Calculations on HgInAs [#12] with MACE-MPA-0 (machine-learned potential) (remark: doubtful) yield a volume of 25.8 Å³ per atom.